DFT results

Crystal	Space group	Case	Method	Remark	Result	expt.
rock-salt YS	No. 225	(001) surface plane, film thickness 11.1 Å	DFT-PBE	-	work function 2.45 eV	-
hexagonal Na3Bi	P63/mmc	(0001) surface, 8.4 Å film	DFT-PBEsol	-	work function 3.82 eV	-
ordered Ge₀.₅Si₀.₅O₂	No. 65	F substitutional on O (next to 2 Ge and 1 Si), 1 in every 16 substituted	DFT-PBE	-	substitution energy 1.96 eV	-
HfTaCN	R3m	neutral Hf-on-Ta antisite, 28-atom cell	DFT (r2SCAN)	-	density of states within about 0.4 eV of the Fermi level 0.259 states/eV per atom	-
Al₅InAs₆	No. 8	(010) surface plane, film thickness 12.2 Å	DFT-PBE	doubtful: it includes the strain energy of another functional's geometry	surface energy 0.70 J/m2	-
WC-type MoN	-	(11-20) surface plane, film thickness 5.7 Å	DFT (LDA)	-	work function 4.46 eV	MoN (phase not stated): work function 5.33 eV (capacitor top electrode material)
PtPdSi₂	No. 11	(010) surface plane, film thickness 7.2 Å	DFT-PBEsol	-	work function 4.78 eV	-
ordered Mg₀.₂₅Zn₀.₇₅Se	No. 221	-	optB88-vdW	-	volume 20.2 Å³/atom	-